Computed values

Calculations on one Ge dopant at a first-layer Ru lattice site of the Ru(10-11) slab with rev-vdW-DF2 yield a h_Ge above the clean-surface top atomic plane of 0.14 Å, an off-center displacement of Ge of 0.16 Å, a closest germanium–ruthenium contact distance of 2.64 Å, a q_Bader(Ge) of 0.09 e and a maximum host-atom displacement Δr_max of 0.05 Å.